Simulation summary

With PET-OMAD-S (machine-learned potential), we obtain for tetragonal Bi3Ga2In (I-4m2) (+2% biaxial strain in the (001) plane) an energy difference ΔE with respect to the unstrained lattice of 3.513 meV/atom and a mean in-plane stress (negative in compression) of 0.826 GPa. With PET-OMat-S+D3(BJ) (machine-learned potential), we obtain for monoclinic Ga5InP6 (Cm) (+3% biaxial strain in the (001) plane) an energy difference ΔE with respect to the unstrained lattice of 14.39 meV/atom and a mean in-plane stress (negative in compression) of 3.556 GPa.